DFT results

clean (110) surface of RuAl, surface Ru atom (bonded to 6 Al and 4 Ru, and to In of the adsorbate; level with the adsorbate-free surface's top heavy atom; one of 2 alike) beside reacted InMe3 (split into CH3In (on Al and Ru) and 2 × CH3 (on Al and Ru)), coverage 1.00 × 10¹⁴ cm⁻²
functional: RPBE ΔSCF on r²SCAN+rVV10 geometries
remark: its lab check passed, but had no case like this; other products may be lower
ruthenium 3d5/2 core-electron binding energy shift (ΔCEBE) from the same level in the substrate: -0.04 eV